Simulation summary

r2SCAN meta-GGA run on InGaZnO₄ in the amorphous state, In atom (bonded to 6 O; 3.25 Å from the defect) at interstitial H (charge -1; as H on metal; nearest metals Zn at 1.6 Å, Zn at 1.8 Å, Ga at 2.6 Å, Zn at 2.7 Å and In at 3.2 Å) (remark: such values missed their lab check, which had only other elements; a learned potential made the glass; usually not the lowest form at this charge) finished: quadrupole coupling constant C_Q of ¹¹⁵In = -198 MHz, asymmetry η_Q of the quadrupole coupling tensor = 0.18
RPBE//rev-vdW-DF2 run on surface reaction MoHI₃(ads) + H(ads) → MoI₃(ads) + H₂(ads) on Mo(110) (remark: this method puts whole depositions too far uphill; a bond is so stretched that an adsorbate may be little more than its pieces) finished: energy of reaction with all species adsorbed separately = 0.82 eV
r2SCAN+rVV10//rev-vdW-DF2 run on the reaction N(CH3)2* → CH3NCH2* + H* on Mo/N-terminated β-Mo2N(001) (remark: the same calculation in rev-vdW-DF2 missed its lab check) finished: activation energy from the adsorbed reactant = 0.54 eV
DD-r2SCAN run on silicon, Hᵢ defect, most favourable atomic arrangement for each defect charge finished: relaxation volume for q = +1, E_F at the VBM = 9.2 Å^3, defect relaxation volume in charge state +1 at E_F = E_CBM = 6.5 Å^3, biaxial strain coefficient of the formation energy ((001) plane, tensile strain positive) in charge state +1, Fermi energy at the valence-band maximum = -72 meV/%, lowest slope of formation energy vs. tensile strain among defect orientations, uniaxial stress along [110], charge +1, Fermi level at the valence band maximum = -50 meV/%, max ∂E_form/∂ε for [110] uniaxial stress, tension positive, maximum taken over orientations, charge state q = +1, ε_F = VBM = -17 meV/%